{"compound": "RbMnVBr₆ (rubidium manganese vanadium bromide)", "space_group": "P312, no. 149", "system": "(112̄0) facet, slab thickness = 13.3 Å", "method": "GAM", "remark": "doubtful: it includes the strain energy of another functional's geometry", "γ_surf [J m-2]": 0.1}
{"compound": "RbTl₂F₇ (rubidium thallium fluoride)", "space_group": "Cmmm, no. 65", "system": "(100) facet, slab thickness = 3.4 Å", "method": "PET-MAD-S 1.6 (machine-learned potential)", "γ_surf [J m-2]": 0.5}